[r²SCAN] H-terminated Si(100)-(2×1) (one H per dimer atom), recoil ejection of SiH from the surface, kick 25° from the outward normal at a random open azimuth to the group SiH as a whole, which has 3 Si-Si bonds to the surface and whose Si lies 1.39 Å below the highest atom, 1.18 nm² cell at 0 K (remark: this method missed its lab check on differences between elements' cohesive energies): unrelaxed removal energy of neutral SiH (all atoms fixed) = 7.10 eV